Calculated properties

Q: What does ωB97M-V/SMD//B3LYP-D4 give for the third transition state in the aqueous cleavage of the Sn-O bond of Sn(OH)3-OZn(OH)(H2O)2 (a cluster model of an oxide of In, Ga, Zn or Sn, such as IGZO or ITO) by HF (3 further explicit waters, etchant at 1 mol/L, a path on which the metal first binds the new group; at this point: Sn-O breaks)?
A: The Wiberg bond index of the Sn–O bond to the leaving group is 0.04, the IAO charge on the central Sn atom is 2.00 e and the leaving-oxygen IAO charge is -0.85 e.